Computed values

amorphous InGaZnO4 surface with OH at an areal density of 6.9 nm⁻², O atom (in H3OSi; bonded to H and Si; accepting an H bond from O, donating an H bond to O) of the adsorbed product of the step O-SiH3* + H2O → O-SiH2(OH)* + H2 (earlier: SiH3(NiPr2) binds at O-H and loses NiPr2 as HNiPr2), adsorbed at a surface density of 0.86 × 10¹⁴ per cm² by PBEsol ΔSCF on r²SCAN+rVV10 geometries (remark: its lab check passed, but had no case like this; one small patch, and a learned potential made the glass; the surface is metastable, as it has a lower form; the product may have lower forms) -> E_B(O 1s) (adsorbate-free surface E_vac = 0, calibrated to one experimental line) 536.50 eV, O 1s relative binding energy (substrate line set to zero) 1.86 eV